1. Sr3O(O2)2 (C2/m): r2SCAN calculated smallest valence-to-conduction band separation at the same k-point 3.81 eV